DFT results

compound, symmetry, system, functional, remark, result
4H-SiC, "P63mc, no. 186", "As-C pair (As_Si–C_i), 4H polytype, charge 0, spin 1/2, on the hexagonal site of Si, about Cs symmetry, nucleus: C with 4 Si at 1.85 to 1.89 Å, 3.72 Å from the atom with the most spin, mean of 2 alike", r2SCAN on HSE06 geometries, -, spin density integrated over the atom's Voronoi cell 0.024 electrons
monoclinic HfO2, P21/c, "interstitial Au, charge 0, spin 1/2, about C1 symmetry, nucleus: Hf with 7 O at 2.03 to 2.29 Å, 4.39 Å from the atom with the most spin", DFT-HSE06, this charge is never the stable one, spin density integrated over the atom's Voronoi cell 0.012 electrons; spin-up minus spin-down s occupation in the atom's PAW sphere 0.001 electrons; p contribution to the site's PAW-sphere spin magnetisation 0.001 electrons; d-orbital spin population in the atom's PAW sphere 0.012 electrons
c-Si, -, "Pd-H pair (Pd_Si–H_i), charge 0, spin 1/2, about C1 symmetry, nucleus: Si with 4 Si at 2.35 to 2.36 Å, 3.85 Å from the atom with the most spin", PBEsol on HSE06 geometries, -, spin density integrated over the atom's Voronoi cell 0.026 electrons
beta-Si3N4, -, "Ge replacing N (GeN), charge +2, spin 1/2, on the N site with 3 Si at a mean 1.73 Å, about C1 symmetry, nucleus: Si with 3 N at 1.69 to 1.72 Å and 1 Ge at 2.23 Å, 2.23 Å from the atom with the most spin", r2SCAN on HSE06 geometries, this charge is never the stable one, spin density integrated over the atom's Voronoi cell 0.027 electrons
alpha-quartz SiO2, -, "B-N pair (BSi–NO), charge -1, spin 1/2, about C1 symmetry, nucleus: Si with 3 O at 1.63 Å and 1 N at 1.69 Å, 1.69 Å from the atom with the most spin", PBEsol on HSE06 geometries, -, spin density integrated over the atom's Voronoi cell 0.025 electrons